Calculated properties

| formula | symmetry | functional | remark | result |
|---|---|---|---|---|
| monoclinic Li2AgPaS4 | P2/m | HSE06 | - | theoretical min. direct gap 1.48 eV; theoretical band gap with SOC 1.33 eV; theoretical minimum vertical band gap in the presence of SOC 1.33 eV |
| 6H-perovskite Ba3NiRu2O9 | - | HSE06 | - | theoretical min. direct gap 2.62 eV |
| monoclinic CsTl2SF | P2_1/m | HSE06 | - | theoretical min. direct gap 1.95 eV; theoretical band gap with SOC 1.41 eV; theoretical minimum vertical band gap in the presence of SOC 1.75 eV |
| triclinic FrCo(SO4)2 | P-1 | HSE06 | - | theoretical min. direct gap 2.70 eV; theoretical band gap with SOC 2.68 eV |
| tetragonal Fr3MnCl5 | I4/mcm | HSE06 | - | theoretical min. direct gap 5.27 eV; theoretical band gap with SOC 5.20 eV |
| orthorhombic C3H9Cl3MnN2O2 | Pca2_1 | r2SCAN+U+rVV10 | - | theoretical min. direct gap 4.19 eV |
| Ca2US4 | Pbam | HSE06 | - | theoretical min. direct gap 2.56 eV |
| orthorhombic C5H4BF3N2O3 | Pca2_1 | r2SCAN+rVV10 | - | theoretical min. direct gap 3.23 eV |
| monoclinic MoP2O7 | P2_1 | r2SCAN+U | - | theoretical min. direct gap 1.73 eV |
| Sm3Re2O9 | P-1 | HSE06 | 4f levels left out | theoretical min. direct gap 1.27 eV; theoretical band gap with SOC 1.07 eV; theoretical minimum vertical band gap in the presence of SOC 1.26 eV |
| LiBiPt2O4 | P4/nmm | r2SCAN | - | theoretical min. direct gap 1.27 eV; theoretical band gap with SOC 0.44 eV |
| tetragonal Tl2MnGeTe4 | I-42m | HSE06 | - | theoretical min. direct gap 0.78 eV; theoretical band gap with SOC 0.65 eV |